Computed values

r2SCAN+rVV10 predicts that hcp zirconium has a DOS within ~0.4 eV of EF of 1.028 states/eV per atom.

GGA-PBE gives substitutional C on the N site in B2NAs (C2/m) (25% C) an a-axis lattice constant of 12.24 Å, a b of 2.754 Å, a unit cell dimension c of 5.405 Å, a doped-site bond distance d_avg, averaged over the 3 nearest neighbours of 1.558 Å and a relative variation of the volume per atom of -1.096 %.